SnMoN in P-1
functional: r2SCAN+rVV10
density: 6.59 g/cm³
energy above competing phases: 91 meV/atom
cohesive energy: 5.07 eV/atom
states at Fermi level: 0.28 per eV per atom

CaCdVO3Te in P21
functional: DFT (r2SCAN)
formation energy: -2.2 eV/atom

CuGa2Si2 in P-3m1
functional: DFT (r2SCAN)
volume: 18 Å³/atom

Na4Mn2Sc3RhO10 in P-3m1
functional: hybrid DFT (HSE06)
theoretical band gap: 0.0 eV